DFT results

With RPBE, we obtain for a two-dimensional crystal of GeSe an ionization energy of 4.05 eV.

Calculations on a two-dimensional crystal of WMoTe4 with LDA+SOC yield an ionization energy of 4.87 eV.